compound, space group, case, functional, energy relative to the Cmc21 order [meV/atom]
AlTaO₄, Cm, ordered Cm structure with 50% unlike-atom pairs, r²SCAN, -33.09